Compound & Case & Theory & Remark & Decadic logarithm of the forward rate coefficient in s⁻¹ at 200 °C & Decadic logarithm of the forward rate coefficient in s⁻¹ at 300 °C & Decadic logarithm of the forward rate coefficient in s⁻¹ at 400 °C \\
\hline
CH3CHCH2* scission to CH2CHCH2* + H* on Si-terminated PtSi (011) (axis convention b < a < c) precovered by 12.7 Pt nm⁻² & 1.58 nm² cell & harmonic transition-state theory on optB88-vdW//rev-vdW-DF2 & the same calculation in rev-vdW-DF2 missed its lab check on clean surfaces' barriers; the surface itself rearranges; the layer rearranges into a lower form than its reference; the layer has a lower arrangement that the search missed; counts from the reactant's rearranged layer; the layer is metastable & 5.6 & 6.8 & 7.7 \\